Calculated properties

LAK with a full core hole on r2SCAN geometries predicts that an O atom (neighbours Ga at 1.84 Å (which has 4 O), Ga at 1.86 Å (4 O), In at 2.18 Å (5 O)) in amorphous InGaZnO4 (cooled at 3 K/ps) (defect-free, quenched sample 3, 1 eV broadening, energy scale calibrated to ZnO's measured peak) (remark: such values missed their lab check; a learned potential made the glass) has an O K-edge XANES onset energy at σ = 0.25 Mb of 532.60 eV, a spectral centroid Ec of the oxygen K-edge absorption in the range 528 to 548 eV of 538.54 eV, an O K-edge XANES peak energy (peak 1 of 2) of 534.8 eV and an absorption peak position E_peak at the O K edge (peak 2 of 2) of 546.1 eV.
r2SCAN with a full core hole gives an O atom (neighbours Ga at 1.86 Å (which has 5 O), Ga at 1.90 Å (5 O), Ga at 1.92 Å (5 O)) in amorphous form of Ga2O3 (quenched, defect-free, sample ID 1, 1 eV broadening applied, energy calibrant: measured ZnO peak) (remark: such values missed their lab check; a learned potential made the glass) an O K-edge XANES onset energy at σ = 0.25 Mb of 532.83 eV, a spectral centroid Ec of the oxygen K-edge absorption in the range 528 to 548 eV of 539.11 eV, an O K-edge XANES peak energy (peak 1 of 2) of 534.9 eV and an absorption peak position E_peak at the O K edge (peak 2 of 2) of 539.8 eV.
r2SCAN with a full core hole predicts that an O atom (neighbours Ga at 1.89 Å (which has 4 O), Zn at 1.99 Å (4 O), In at 2.07 Å (5 O), Zn at 2.29 Å (5 O)) in amorphous indium gallium zinc oxide with an atomic ratio of In:Ga:Zn = 1:1:2 (quenched, defect-free, sample ID 1, 1 eV broadening applied, energy calibrant: measured ZnO peak) (remark: such values missed their lab check; a learned potential made the glass) has an O K-edge XANES onset energy at σ = 0.25 Mb of 531.86 eV, a spectral centroid Ec of the oxygen K-edge absorption in the range 528 to 548 eV of 538.54 eV, an O K-edge XANES peak energy (peak 1 of 4) of 533.7 eV, an absorption peak position E_peak at the O K edge (peak 2 of 4) of 535.4 eV, an energy of the 3rd of 4 absorption maxima at the oxygen K edge of 537.2 eV and a position of the 4th of 4 absorption peaks at the O K edge of 541.6 eV.
r2SCAN with a full core hole gives an O atom (neighbours Ga at 1.88 Å (which has 4 O), Zn at 2.01 Å (4 O), In at 2.16 Å (5 O), In at 2.49 Å (7 O)) in amorphous indium gallium zinc oxide with an atomic ratio of In:Ga:Zn = 1:2:1 (quenched, defect-free, sample ID 2, 1 eV broadening applied, energy calibrant: measured ZnO peak) (remark: such values missed their lab check; a learned potential made the glass) an O K-edge XANES onset energy at σ = 0.25 Mb of 532.38 eV, a spectral centroid Ec of the oxygen K-edge absorption in the range 528 to 548 eV of 538.12 eV, an O K-edge XANES peak energy (peak 1 of 2) of 535.0 eV and an absorption peak position E_peak at the O K edge (peak 2 of 2) of 543.7 eV.
LAK with a full core hole on r2SCAN geometries predicts that an O atom (neighbours In at 2.10 Å (which has 5 O), In at 2.20 Å (6 O), In at 2.24 Å (6 O), In at 2.27 Å (5 O)) in amorphous form of In2O3 (quenched, defect-free, sample ID 2, 1 eV broadening applied, energy calibrant: measured ZnO peak) (remark: such values missed their lab check; a learned potential made the glass) has an O K-edge XANES onset energy at σ = 0.25 Mb of 531.76 eV, a spectral centroid Ec of the oxygen K-edge absorption in the range 528 to 548 eV of 537.76 eV, an O K-edge XANES peak energy (peak 1 of 2) of 533.6 eV and an absorption peak position E_peak at the O K edge (peak 2 of 2) of 539.0 eV.
r2SCAN with half a core hole predicts that an O atom (neighbours In at 2.08 Å (which has 6 O), In at 2.14 Å (5 O), In at 2.15 Å (5 O), In at 2.63 Å (5 O); 2.65 Å from the defect) at an O vacancy (charge 0; the missing O was bonded to 3 In; nearest metals In at 1.8 Å, In at 1.8 Å, In at 2.1 Å, Ga at 3.6 Å and Zn at 3.7 Å) in amorphous In-Ga-Zn oxide (In:Ga:Zn = 3:1:2) (1 eV broadening, energy scale calibrated to ZnO's measured peak) (remark: such values missed their lab check; a learned potential made the glass) has an O K-edge XANES onset energy at σ = 0.25 Mb of 530.84 eV, a spectral centroid Ec of the oxygen K-edge absorption in the range 528 to 548 eV of 538.17 eV, an O K-edge XANES peak energy (peak 1 of 3) of 533.1 eV, an absorption peak position E_peak at the O K edge (peak 2 of 3) of 537.3 eV and an energy of the 3rd of 3 absorption maxima at the oxygen K edge of 547.4 eV.
r2SCAN with half a core hole predicts that an O atom (neighbours In at 2.11 Å (which has 5 O), In at 2.11 Å (6 O), In at 2.22 Å (6 O)) in amorphous In-Ga oxide (In:Ga = 3:1) (defect-free, quenched sample 4, 1 eV broadening, energy scale calibrated to ZnO's measured peak) (remark: such values missed their lab check; a learned potential made the glass) has an O K-edge XANES onset energy at σ = 0.25 Mb of 531.12 eV, a spectral centroid Ec of the oxygen K-edge absorption in the range 528 to 548 eV of 537.78 eV, an O K-edge XANES peak energy (peak 1 of 2) of 533.4 eV and an absorption peak position E_peak at the O K edge (peak 2 of 2) of 539.0 eV.
LAK with a full core hole on r2SCAN geometries gives an O atom (neighbours Ga at 1.92 Å (which has 4 O), In at 2.11 Å (5 O), In at 2.25 Å (6 O), In at 2.45 Å (5 O)) in amorphous indium gallium zinc oxide with an atomic ratio of In:Ga:Zn = 2:1:1 (quenched, defect-free, sample ID 3, 1 eV broadening applied, energy calibrant: measured ZnO peak) (remark: such values missed their lab check; a learned potential made the glass) an O K-edge XANES onset energy at σ = 0.25 Mb of 532.04 eV, a spectral centroid Ec of the oxygen K-edge absorption in the range 528 to 548 eV of 538.25 eV, an O K-edge XANES peak energy (peak 1 of 4) of 534.1 eV, an absorption peak position E_peak at the O K edge (peak 2 of 4) of 537.1 eV, an energy of the 3rd of 4 absorption maxima at the oxygen K edge of 539.3 eV and a position of the 4th of 4 absorption peaks at the O K edge of 541.8 eV.